Task: estimate the PBEsol result for Cu3TaSe2S2 [Cmm2].
Answer: mean distance from Se to its 4 nearest neighbours 2.448 Å

Task: estimate the LAK result for a CdPbSeTe(11$\bar{2}$0) slab [R3m] (8.5 Å thin film).
Answer: ionization potential 4.86 eV

Task: estimate the LDA result for ordered Ti$_{0.5}$Zr$_{0.5}$O$_2$ [P2$_1$/c].
Answer: volume 11.2 Å³ per atom

Q: What does PBE give for Li8SnWO8 [P-1] (remark: doubtful: the cell and its end members may not have kept one structure)?
A: The energy of mixing from Li4WO4 and Li4SnO4 in the I4/m structure is -64.19 meV/atom.